Computed values

r²SCAN+rVV10 run on Ir(111)-(2×2)-O (θ = 1/4, fcc sites), I atom (bonded to Ti, and to Ir of the surface) of intact adsorbed TiI4, coverage 0.98 per nm² (remark: at best metastable, as a reacted form is lower; a bond of the surface opens) finished: d(I–Ti) = 2.97 angstrom, length of the I-Ir bond to the substrate = 2.65 angstrom, height along the surface normal, measured from the adsorbate-free slab's topmost heavy atom = 1.5 angstrom